| Crystal | Method | Remark | Log10 of the doping limit per cm³ |
|---|---|---|---|
| BP:Be ([Be] = 10^17.4 cm⁻³, growth temperature 1100 °C, anion share 1) | VASP (PBEsol with hybrid band edges) | in holes, at the solubility limit | 18.03 |
| Si, doped with 10^20.25 cm⁻³ B, grown at 1200 °C with 10^−1 bar of hydrogen, annealed at 300 °C | VASP (PBEsol) | in holes, at the solubility limit | 20.22 |
| GaSb:Cd ([Cd] = 10^19 cm⁻³, growth temperature 525 °C, anion share 0.45) | HSE (33% exact exchange) defect energies in mass action | in holes, at the solubility limit | 19.69 |
| 4H-SiC:Al ([Al] = 10^19.35 cm⁻³, growth temperature 1250 °C, anion share 1) | HSE06 defect energies in mass action | in holes, at the solubility limit | 17.56 |
| GaSb:Zn ([Zn] = 10^20.36 cm⁻³, growth temperature 700 °C, anion share 0.8) | VASP (PBEsol with hybrid band edges) | in holes, at the solubility limit | 20.43 |
| GaSe doped with zinc (10^17.9 cm⁻³) and tellurium (10^20.7 cm⁻³) at a growth temperature of 900 °C and an anion share of 0.8 | Our DFT code (r2SCAN) | in holes, at the solubility limit | 17.90 |
| SnSe:Na ([Na] = 10^19.45 cm⁻³, growth temperature 475 °C, anion share 1) | HSE (33% exact exchange) defect energies in mass action | in holes, at the solubility limit | 19.54 |
| WSe2:Nb ([Nb] = 10^20.7 cm⁻³, growth temperature 1100 °C, anion share 0.5) | Our DFT code (r2SCAN) | in holes, at the solubility limit | 21.08 |